Cd₄Zn₂Se₅Te (P3m1, No. 156)
functional: r2SCAN
unit-cell edge length a: 4.262 Å
c-axis length: 21.18 Å

Ca2PtO4 (Pbam), (100) surface, 5.7 Å film
functional: SCAN+rVV10
electron affinity: 3.7 eV

SrFeO₆I (P312, No. 149), tellurium-for-iodine substitution, 1-in-6 replacement
functional: HSE06
remark: not the ground state
calculated widest DOS gap near the Fermi level EF: 1.266 eV
calculated E_gap (HOMO-LUMO): 0.000 eV
cell spin magnetic moment: 17 Bohr magnetons
maximum atom-resolved spin moment: 2.840 Bohr magnetons

epsilon-FeSi (P2₁3, No. 198), (001) face, d_slab = 8.8 Å
functional: PBEsol
maximum atom-resolved spin moment: 1.551 Bohr magnetons